Calculated properties

When the (110) surface plane of tetragonal tungsten disilicide [I4/mmm] (9.1 Å thin film) is calculated with DFT-LDA (remark: doubtful: it includes the strain energy of another functional's geometry), the surface energy σ is 2.71 J m⁻².

When a slab model of the (111) surface of Ni-Ag compound NiAg3 (thickness ≈ 9 Å, Pt substituted for the outermost Ag) is calculated with GGA-PBEsol, the avg. NN distance r_NN is 2.660 Å, the z_max − z_min of the atomic positions is 6.709 Å and the nearest-neighbor distance between a substituted site and the rest of the film is 2.587 Å.

When a neutral vacant W site (VW) in h-tungstic oxide [P6/mmm] (24 atoms per supercell) is calculated with r²SCAN (remark: doubtful: the moment doesn't fit the electron count, so bands are partly filled on this k-mesh), the total spin moment per cell is 2.802 μB and the largest local magnetic moment (spin contribution) is 0.387 μB.

When a two-dimensional crystal of Bi2InSb3Te9 [Cm] (1L nanosheet) is calculated with PBE+D3(BJ), the avg. NN distance r_NN is 3.002 Å, the z_max − z_min of the atomic positions is 7.533 Å, the unit-cell parameter a is 4.278 Å and the b is 22.20 Å.

When the (100) surface plane of W-Mo compound WMo [C2/m] (4.4 Å thin film) is calculated with vdW-DF-cx, the mean density of states in a window of roughly ±0.2 eV centred on E_F is 0.999 states/eV per atom.

We ran r²SCAN+SOC on the La-Ce compound LaCe7 [Fm-3m] and found that its mean density of states in a window of roughly ±0.4 eV centred on E_F is 2.395 states/eV per atom and its ΔH_mix from the Fm-3m end members Ce and La is 43.29 meV atom⁻¹.

We ran GGA-PBEsol on a neutral vacant Hf site (VHf) (site 3 of 3) in hafnium titanium nitride (HfTiN2) [C2] (36 atoms per supercell) and found that its mean density of states in a window of roughly ±0.4 eV centred on E_F is 0.339 states/eV per atom.

When the (0001) surface plane of Ru-Ga compound Ru3Ga [P6_3/mmc] (8.7 Å thin film) is calculated with GGA-PBE, the calculated bandgap is 0.00 eV.

We ran GGA-PBEsol on the Ir-Pd compound IrPd [P4/mmm] and found that its mean density of states in a window of roughly ±0.4 eV centred on E_F is 1.298 states/eV per atom, its Drude plasma energy ħω_p averaged over directions is 7.694 eV, its intraband plasma energy for polarisation parallel to the basal plane is 7.770 eV, its c-axis Drude plasma frequency is 7.539 eV, its directionally averaged resistivity–mean free path product is 4.862 10⁻¹⁶ Ω m² and its basal-plane ρλ is 4.956 10⁻¹⁶ Ω m².

We ran GGA-PBE on the (11-20) surface plane of Nb4CNS2 [P-3m1] (6.6 Å thin film) and found that its work function Φ is 3.98 eV.

We ran PET-MAD-S 1.6 (machine-learned potential) on In3Al2As2Sb3 [R3m] (remark: without LO-TO splitting) and found that its maximum zone-center phonon frequency (no LO-TO splitting) is 359 1/cm.

When a sheet of Sn2Ge6S3Se5 [Pm] (2 layers) is calculated with DFT-LDA, the hole conductivity effective mass (directional harmonic mean) is 0.266 m0.

When Zr at the Hf position (ZrHf) in hafnium titanium sulfide (HfTiS4) [Cmmm] (site fraction 1/4) is calculated with WC (remark: doubtful: it includes the strain energy of another functional's geometry), the energy of substitution is 0.02 eV.

When Ca at the Sr position (CaSr) in SrGa2 (strontium digallide) [P6/mmm] (site fraction 1/8) is calculated with vdW-DF-C09 (remark: doubtful: it includes the strain energy of another functional's geometry), the energy of substitution is 0.23 eV.

When the (001) surface of B20 NiSi [P213] (6.8 Å film) is calculated with GGA-PBE, the work function Φ is 4.61 eV. Experimentally, NiSi (Pnma) has a work function of 4.82 eV.

We ran MACE-MPA-0+D3(BJ) (machine-learned potential) on the (100) surface plane of GaPO4 (gallium orthophosphate) [I-4] (4.9 Å thin film) and found that its surface energy σ is 0.93 J m⁻².